First-principles data

DD-r2SCAN run on diamond cubic silicon, Pt–Na defect pair (Pt(Si)–Na(i)), net spin 1 μB at charge 0 and 0 μB at charge -1 (remark: the spin is unsure; such values missed their lab check) finished: vertical emission energy for radiative capture of an electron by the defect in charge state 0 = 0.13 eV, vertical defect-to-conduction-band transition energy, initial charge -1 = 0.39 eV, vertical emission energy for radiative capture of a hole by the defect in charge state -1 = 0.76 eV, vertical absorption energy for exciting a valence band electron to the defect at charge 0 = 1.02 eV
DD-r2SCAN run on monoclinic HfO2 in P21/c, interstitial Ta, net spin 0 μB at charge +3 and 1 μB at charge +2 (remark: the spin is unsure; a lower electronic state was found; such values missed their lab check) finished: vertical emission energy for radiative capture of an electron by the defect in charge state +3 = 1.76 eV, vertical defect-to-conduction-band transition energy, initial charge +2 = 3.75 eV
hybrid DFT (HSE06) run on sapphire (aluminum oxide), substitutional Rh on the Al site, net spin 1 μB at charge -1 and 2 μB at charge -2 (remark: such energies were too low in their lab check) finished: vertical emission energy for radiative capture of an electron by the defect in charge state -1 = 0.28 eV, vertical defect-to-conduction-band transition energy, initial charge -2 = 3.55 eV, vertical emission energy for radiative capture of a hole by the defect in charge state -2 = 4.56 eV, vertical absorption energy for exciting a valence band electron to the defect at charge -1 = 7.84 eV
hybrid DFT (HSE06) run on beta-gallium(III) oxide, substitutional Cr on the Ga site, on the Ga site with 6 O neighbours at a mean 2.00 Å, net spin 1 μB at charge +2 and 2 μB at charge +1, in a metastable form at charge +2 (remark: may be a broken-symmetry spin state; such energies were too low in their lab check) finished: vertical emission energy for radiative capture of an electron by the defect in charge state +2 = 2.65 eV
DD-r2SCAN run on α-quartz silicon dioxide in P3221, trigonal, substitutional Se on the O site, net spin 1 μB at charge +1 and 0 μB at charge 0 (remark: such values missed their lab check) finished: vertical emission energy for radiative capture of an electron by the defect in charge state +1 = 5.74 eV, vertical defect-to-conduction-band transition energy, initial charge 0 = 7.90 eV, vertical emission energy for radiative capture of a hole by the defect in charge state 0 = 2.68 eV, vertical absorption energy for exciting a valence band electron to the defect at charge +1 = 4.84 eV
hybrid DFT (HSE06) run on monoclinic ZrO2 in P21/c, Os on Zr's site, net spin 2 μB at charge +2 and 3 μB at charge +1 (remark: a lower electronic state was found; such energies were too low in their lab check) finished: vertical emission energy for radiative capture of an electron by the defect in charge state +2 = 2.13 eV, vertical defect-to-conduction-band transition energy, initial charge +1 = 5.10 eV
DFT (r2SCAN) run on β-silicon nitride, substitutional Ag on the Si site, net spin 4 μB at charge +1 and 3 μB at charge 0 (remark: the spin is unsure; one charge would lose its carrier to a band; such energies were too low in their lab check) finished: vertical emission energy for radiative capture of an electron by the defect in charge state +1 = 4.88 eV, vertical absorption energy for exciting a valence band electron to the defect at charge +1 = 0.11 eV
DD-r2SCAN run on 4H-silicon carbide, substitutional Ir on the Si site, on the hexagonal site of Si, net spin 2 μB at charge -1 and 3 μB at charge -2 (remark: such values missed their lab check) finished: vertical emission energy for radiative capture of an electron by the defect in charge state -1 = 0.28 eV, vertical defect-to-conduction-band transition energy, initial charge -2 = 0.86 eV, vertical emission energy for radiative capture of a hole by the defect in charge state -2 = 2.64 eV, vertical absorption energy for exciting a valence band electron to the defect at charge -1 = 3.22 eV
DD-r2SCAN run on alpha-gallium(III) nitride, Sc–vacancy defect pair (Sc(Ga)–V(N)), net spin 0 μB at charge +3 and 1 μB at charge +2, in a metastable form at charge +3 (remark: the pair isn't bound at some charges; such values missed their lab check) finished: vertical emission energy for radiative capture of an electron by the defect in charge state +3 = 2.57 eV, vertical absorption energy for exciting a valence band electron to the defect at charge +3 = 1.12 eV
hybrid DFT (HSE06) run on wurtzite aluminum nitride, C interstitial defect, net spin 0 μB at charge +4 and 1 μB at charge +3 (remark: one charge is never the lowest (negative U); the same atoms are lower as another defect; an unsure charge correction; such energies were too low in their lab check) finished: vertical emission energy for radiative capture of an electron by the defect in charge state +4 = 3.13 eV, vertical absorption energy for exciting a valence band electron to the defect at charge +4 = 2.46 eV
hybrid DFT (HSE06) run on zincblende indium(III) phosphide, In monovacancy, net spin 2 μB at charge -1 and 1 μB at charge -2 (remark: the same atoms are lower as another defect; the spin is unsure; such energies were too low in their lab check) finished: vertical emission energy for radiative capture of an electron by the defect in charge state -1 = 0.28 eV, vertical absorption energy for exciting a valence band electron to the defect at charge -1 = 1.07 eV
hybrid DFT (HSE06) run on cubic zinc sulphide, substitutional Sn on the Zn site, net spin 0 μB at charge +2 and 1 μB at charge +1 (remark: such energies were too low in their lab check) finished: vertical emission energy for radiative capture of an electron by the defect in charge state +2 = 1.01 eV, vertical defect-to-conduction-band transition energy, initial charge +1 = 2.45 eV, vertical emission energy for radiative capture of a hole by the defect in charge state +1 = 0.93 eV, vertical absorption energy for exciting a valence band electron to the defect at charge +2 = 2.37 eV
hybrid DFT (HSE06) run on bixbyite indium(III) oxide in Ia-3, cubic, substitutional vanadium on the In site, on the In site with 6 O neighbours at a mean 2.19 Å, net spin 0 μB at charge +2 and 1 μB at charge +1 (remark: the host also self-traps holes; such energies were too low in their lab check) finished: vertical emission energy for radiative capture of a hole by the defect in charge state +1 = 0.55 eV
DFT (r2SCAN) run on IGZO in P2/m, monoclinic, vacancy–H defect pair (V(Zn)–H(i)), with its cations ordered, net spin 1 μB at charge 0 and 0 μB at charge -1 (remark: one charge is never the lowest (negative U); such energies were too low in their lab check) finished: vertical emission energy for radiative capture of an electron by the defect in charge state 0 = 1.26 eV, vertical absorption energy for exciting a valence band electron to the defect at charge 0 = 0.53 eV
DFT (r2SCAN) run on alpha-germanium, substitutional Co, net spin 2 μB at charge -1 and 3 μB at charge -2 (remark: depends on the cell's size; this level is far from its measurements; such energies were too low in their lab check) finished: vertical emission energy for radiative capture of an electron by the defect in charge state -1 = 0.11 eV, vertical defect-to-conduction-band transition energy, initial charge -2 = 0.16 eV, vertical emission energy for radiative capture of a hole by the defect in charge state -2 = 0.29 eV, vertical absorption energy for exciting a valence band electron to the defect at charge -1 = 0.34 eV